Simulation summary

Ba2ScSbO6 (Fm-3m), +0.75% equibiaxial strain in (001) / DFT (PBEsol) / static dielectric constant ε_0 24; vs measured: unstrained Ba2ScSbO6 (tetragonal): static permittivity = 24.3 (at 1 MHz)
Sc3SbGa4O12 (P2) / DFT (PBEsol) / static dielectric constant ε_0 21
CaMg2Sb2O8 (P-3) / DFT (r2SCAN) / static dielectric constant ε_0 10
Ba3SiSe5 (I4/mcm) / DFT (PBEsol) / static dielectric constant ε_0 17
SiGe3O8 (P1) / DFT (PBEsol) / static dielectric constant ε_0 5
KHBr2 (I4/mcm) / DFT (PBEsol) / static dielectric constant ε_0 8
KN3 (R-3m), +4.5% shear strain between [1-100] and [11-20] / r2SCAN+D3(BJ)-ATM / static dielectric constant ε_0 4; vs measured: unstrained KN3 (I4/mcm): static permittivity = 6.9
Cs2LiAuF6 (I4/mmm), +2.25% shear deformation between [110] and [001] / DFT (r2SCAN) / static dielectric constant ε_0 11
RbCdIrBrCl5 (P1) / DFT (PBEsol) / static dielectric constant ε_0 6
Cs2K2OI2 (I4/mmm) / DFT (PBEsol) / static dielectric constant ε_0 7
Bi2GeO5 (Cmc21), +2% equibiaxial strain in (001) / DFT (PBEsol) / static dielectric constant ε_0 38
K2LiInBr2Cl4 (P1) / DFT (r2SCAN) / static dielectric constant ε_0 6
Al3InP3As (Pmm2) / r2SCAN+D3(BJ)-ATM / static dielectric constant ε_0 10
LiGaTe2 (P-4m2) / DFT (PBEsol) (remark: doubtful) / static dielectric constant ε_0 11
CsNaZn2P2 (P-3m1) / DFT (PBEsol) (remark: doubtful) / static dielectric constant ε_0 15
RbBaSrO6I (R3) / DFT (r2SCAN) / static dielectric constant ε_0 10
Sc2YAlN4 (P3m1) / DFT (PBEsol) / static dielectric constant ε_0 14
In2Al2PAs3 (Cm), with the lattice vectors of Ga2Al2PAs3 / DFT (r2SCAN) / static dielectric constant ε_0 11
GaSeS (Pmna) / DFT (r2SCAN) / static dielectric constant ε_0 11
CaPdF6 (Fm-3m) / DFT (r2SCAN) / static dielectric constant ε_0 4
CaRhO6I (P312) / DFT (r2SCAN) / static dielectric constant ε_0 9
MgCdZn2S4 (I-42m), +1.5% [110] uniaxial strain / DFT (PBEsol) / static dielectric constant ε_0 9
Cd4SeTe3 (I-42m) / DFT (PBEsol) (remark: doubtful) / static dielectric constant ε_0 12
PbLaO2F (P21/m) / DFT (r2SCAN) / static dielectric constant ε_0 13